Computed values

SnSi5Ge5C in Pm | DFT (r2SCAN) | electronic DOS in a window of about ±0.4 eV centered on the Fermi energy 0.096 states/eV per atom | alloy formation enthalpy from the Pm parent compounds SnSi5Ge6 and SnSi5C6 184.0 meV per atom
ordered CuSe0.5Te0.5 in Pmm2 | PBE+D3(BJ) | electronic DOS in a window of about ±0.4 eV centered on the Fermi energy 0.443 states/eV per atom